Calculated properties

We ran hybrid DFT (HSE06) on AlCdSbTe [R3m, rhombohedral] and found that its calculated min. direct gap is 1.78 eV and its bandgap calculated with spin–orbit coupling (SOC) is 1.52 eV. When PdNb$_2$Te$_6$ [P$\bar{3}$1m, trigonal] (treated as non-magnetic) is calculated with r2SCAN+rVV10, the volume per atom is 27.4 Å^3/atom. When La$_2$CaS$_4$ [I$\bar{4}$2d, tetragonal] is calculated with DFT (r2SCAN), the mass density is 4.49 g cm⁻³, the decomposition energy ΔE$_d$ (compound minus competing phases) is 14 meV atom⁻¹ and the cohesive energy E$_c$ is 5.60 eV per atom. Measurements on La2CaS4 (I-43d) find a density of 4.61 g/cm³. We ran DFT (r2SCAN) on the (311) surface plane of spinel Al$_2$CdO$_4$ and found that its surface energy σ is 1.37 J/m². We ran DFT (r2SCAN) on Sn$_2$AlNb$_5$ [I4/mcm, tetragonal] and found that its elongation of the equilibrium crystal shape is 1, its equilibrium morphology flatness is 1.02, its fractional area of the dominant set of symmetry-equivalent faces on the Wulff polyhedron is 27 %, its area-weighted mean surface energy from the Wulff construction is 1.98 J/m², its E$_f$ of a 5 nm nanoparticle is -0.009 eV per atom and its Wulff crystal sphericity is 0.98. We ran RPBE on the (10$\bar{1}$4) surface plane of ZrHfN$_2$ [R$\bar{3}$m, rhombohedral] and found that its RPBE ΔE$_{ads}$(*H) is -0.25 eV, its *OH adsorption energy ΔE from RPBE is -1.451 eV and its energy of adsorption of H minus that of OH using the Hammer–Hansen–Nørskov revised PBE (RPBE) functional is 1.20 eV. We ran G0W0@r2SCAN on Na$_2$Te$_2$O$_5$ [C2/c, monoclinic] (start: r²SCAN) and found that its smallest direct quasiparticle gap from G0W0 on top of r2SCAN is 5.00 eV and its E$_g$,dir − E$_g$ (G0W0 on r2SCAN) is 0.02 eV. When IrTe$_2$ [C2/m, monoclinic] is calculated with r2SCAN+rVV10, the shear modulus of elasticity is 55 GPa and the elastic modulus (E) is 141 GPa. We ran DFT (r2SCAN) on a neutral vacancy on the selenium sublattice in AlZnAsSe [R3m, rhombohedral] (μ_Se at the Se-rich limit) and found that its ΔE$_f$ is 4.06 eV. We ran the study of doping limits (r2SCAN, against HSE06's band edges) on hexagonal GaInO$_3$ [P6$_3$/mmc, hexagonal] and found that its depth of the n-type pinning level below the bottom of the conduction band is -1.59 eV and its E$_{pin}$(p-type) − E$_{VBM}$ is 1.22 eV. We ran DFT (r2SCAN) on AgMgDy [P$\bar{6}$2m, hexagonal] and found that its volume per atom is 23.2 Å^3/atom. When PbCu$_{72}$Si$_{23}$ [P$\bar{6}$m2, hexagonal] is calculated with DFT (r2SCAN), the mass density is 7.97 g cm⁻³, the decomposition energy ΔE$_d$ (compound minus competing phases) is 42 meV atom⁻¹, the cohesive energy E$_c$ is 4.10 eV per atom and the DOS at E$_F$ is 0.26 per eV per atom. We ran DFT (r2SCAN) on Pd$_3$CaAs$_2$ [C2/m, monoclinic] and found that its shear modulus of elasticity is 37 GPa and its elastic modulus (E) is 100 GPa. When the (211) surface plane of HgY [Pm$\bar{3}$m, cubic] is calculated with r2SCAN+rVV10, the surface energy σ is 1.28 J/m². We ran DFT (r2SCAN) on the (221) surface plane of Al$_2$Mo$_3$C [P4$_1$32, cubic] and found that its surface energy σ is 2.27 J/m². We ran r2SCAN+U+rVV10, without spin-orbit coupling, averaged at 300 K, over all directions on NiNaIO$_6$ [P312, trigonal] and found that its direction-averaged hole mass is 6.08 mₑ. We ran DFT (r2SCAN) on RuHfGe$_2$ [Pbam, orthorhombic] and found that its volume per atom is 16.1 Å^3/atom. When TaZr$_4$N$_4$ [I4/m, tetragonal] is calculated with DFT (r2SCAN), the calculated VBM–CBM gap is 0.00 eV. We ran G0W0 with the Bethe-Salpeter equation (from r2SCAN) on BeO [F$\bar{4}$3m, cubic] (remark: estimated for the indirect exciton, with the direct one at 10.50 eV) and found that its calculated optical energy gap from BSE on top of G0W0 is 9.55 eV. Measurements on BeO (P63mc) find a band gap of 10.4 eV. We ran DFT (r2SCAN) on NbTiBiO$_6$ [Pna2$_1$, orthorhombic] and found that its formation energy is -2.63 eV per atom. When MgDy$_2$Si$_2$ [P4/mbm, tetragonal] is calculated with DFT (r2SCAN) (remark: 4f moments left out), the magnetic moment is 0.00 Bohr magnetons per atom. We ran DFT (r2SCAN) on Sc$_3$PS$_2$ [Immm, orthorhombic] and found that its K$_0$ is 103 GPa. When the (100) surface plane of Ru$_2$P [Pnma, orthorhombic] is calculated with DFT (r2SCAN), the workfunction is 4.79 eV. We ran r2SCAN+rVV10 on the (201) surface plane of BiK$_3$Te$_3$ [P2$_1$3, cubic] and found that its surface energy σ is 0.35 J/m². We ran G0W0@r2SCAN, before the exciton on HgCd2O3 [R-3m] and found that its one-shot GW bandgap before subtracting the exciton binding energy is 1.29 eV. When SrRhBi [Pnma] is calculated with DFT (r2SCAN), the rms Fermi velocity is 4.10 10⁵ m/s, the plasma energy along the a direction is 2.70 eV, the plasma frequency along the b axis is 3.63 eV and the plasma energy along the c direction is 3.09 eV. When Ga$_4$Mn$_3$ [P4/mmm, tetragonal] is calculated with DFT (r2SCAN), the mass density is 6.83 g cm⁻³, the decomposition energy ΔE$_d$ (compound minus competing phases) is 71 meV atom⁻¹, the cohesive energy E$_c$ is 3.15 eV per atom and the DOS at E$_F$ is 0.39 per eV per atom. When the (210) surface plane of Pt [Fm$\bar{3}$m, cubic] is calculated with DFT (r2SCAN), the workfunction is 5.46 eV. Measurements on it find a work function of 5.1 eV (single crystal, (210) face). When MnAl5 [P-62m] is calculated with DFT (r2SCAN), the formation energy of the most stable exchange antisite pair is 0.24 eV. We ran the study of adsorption in HSE06 (starting from r2SCAN's structures) on the (100) surface of Ni4TiGeO8 [F-43m] and found that its energy of adsorption of CO from the Heyd–Scuseria–Ernzerhof (HSE06) functional is -0.36 eV, its energy of adsorption of H$_2$O from the Heyd–Scuseria–Ernzerhof (HSE06) functional is -1.10 eV and its HSE06 adsorption energy difference (CO minus H$_2$O) is 0.74 eV. We ran DFT (r2SCAN) on AlMg$_{14}$CuO$_{16}$ [Pmmm, orthorhombic] and found that its optical dielectric constant calculated with r2SCAN is 3.19. We ran DFT (r2SCAN) on CN [R-3m] and found that its magnetic moment is 0.00 Bohr magnetons per atom.